| Crystal | Symmetry | Functional | Enthalpy of mixing ΔH_mix from the F-43m end members ScMnFe4 and ScMnCo4 [meV per atom] | Poisson's ratio (Voigt–Reuss–Hill average) | Longitudinal sound speed in the polycrystalline material [km/s] | Aggregate shear-wave velocity VS [km/s] | θD from the mean sound velocity [K] |
|---|---|---|---|---|---|---|---|
| ScMnFeCo3 | R3m, No. 160 | PBEsol | -8.892 | 0.308 | 5.729 | 3.017 | 432.8 |